Crystal	Space group	System	Functional	Remark	Change in arsenic 3d binding energy from its perfect-crystal value [eV]	Initial-state term of ΔEB(As 3d) (defective minus perfect crystal) [eV]	Core-hole screening component of the arsenic 3d XPS chemical shift vs. the defect-free crystal [eV]
zinc-blende GaAs	F-43m	As on Ga's site, charge 0, atom: As with 4 As at 2.57 to 2.61 Å, part of the defect	r2SCAN ΔSCF	such values missed their lab check; one k-point can split like atoms by about 0.3 eV	0.75	0.89	-0.14